According to TM, an orthorhombic HfGeSi$_2$O$_8$(100) slab (Cmm2, #35) (film thickness 9.2 Å) (remark: doubtful: it includes the strain energy of another functional's geometry) has a γ$_{surf}$ of 1.27 J m-2. According to rev-vdW-DF2, monoclinic MoWSSe$_3$ (Pm, #6) has an atomic volume of 19.9 Å³/atom. According to rev-vdW-DF2, tetragonal Bi$_2$La$_2$O$_4$IBr$_3$ (I4mm, #107) has an atomic volume of 22.7 Å³/atom. According to r2SCAN meta-GGA, a tetragonal Au$_3$Pt(100) slab (I4/mmm, #139) (film thickness 10.3 Å) has an avg. NN distance r$_{NN}$ of 2.814 Å, a separation of the film's two opposite outermost atomic planes of 8.415 Å and a smallest interatomic separation of 2.757 Å. According to RS-DDH, Ta substituting for Ti in orthorhombic CaTiO3 (Pnma) (1 in 8) (remark: doubtful: the run may have ended in a false, metastable or unconverged electronic or spin state) has a calculated energy gap between occupied and unoccupied states of 0.000 eV. According to HSE06 hybrid DFT, Sc3Cu2Zn3 (P-62m) has a N(E) within ~0.4 eV of E$_F$ of 0.607 states/eV per atom. According to PET-MAD-S 1.6 (machine-learned potential), tetragonal AlRhIrW (I4/mmm, #139) has a bulk modulus K of 227 GPa. At the DFT (PBEsol) level, trigonal TiCuNaF$_6$ (P312, #149) (remark: doubtful: two programs disagree under PBEsol) shows an extinction coefficient k at 193 nm of 0.786. At the r2SCAN meta-GGA level, a neutral Nb self-interstitial in trigonal Nb$_2$YBa$_3$O$_9$ (P-3m1, #164) (30 atoms per supercell, pure elements as reference) shows a formation energy E$_f$ of 6.21 eV. At the DFT (PBEsol) level, MnPd2Ga (P4/mmm) shows a lattice parameter along the a axis of 3.967 Å and a c lattice constant of 3.611 Å. At the BEEF-vdW level, trigonal ZrTiO (P3m1, #156) shows a N(E) within ~0.4 eV of E$_F$ of 0.440 states/eV per atom. According to r2SCAN meta-GGA, a substitutional Sn impurity at the Pd site in trigonal Pd$_6$S (P-31c, #163) (1 out of 36) has a lattice parameter along the a axis of 5.124 Å, a c lattice constant of 9.542 Å and a change in average atomic volume of 0.901 %. According to r2SCAN meta-GGA, a sheet of Ge$_2$AlTaO$_6$ has a lattice parameter along the a axis of 4.964 Å and a vertical distance between the top and bottom atoms of 4.121 Å. According to DFT (PBEsol), neutral antisite Ru on the Cu sublattice (site 8 of 8) in trigonal Al$_2$Cu$_8$NiRu (P3m1, #156) (36-site supercell) has a N(E) within ~0.4 eV of E$_F$ of 0.561 states/eV per atom. According to vdW-DF2, a tetragonal Sn$_3$Y$_4$La$_2$O$_2$(101) slab (I4/mmm, #139) (film thickness 9.1 Å) has a calculated E$_g$ of 0.00 eV. According to HSE12s, ZrNiCuAl (F-43m) has a N(E) within ~0.2 eV of E$_F$ of 0.288 states/eV per atom and a mean magnitude of the group velocity on the Fermi surface of 5.204 10⁵ m/s.